Calculated properties

When HfNi3Si4 [Pm, no. 6] (-4.5% equibiaxial strain in (010)) is calculated with hybrid DFT (HSE06), the density of states within about 0.2 eV of the Fermi level is 0.314 states/eV per atom.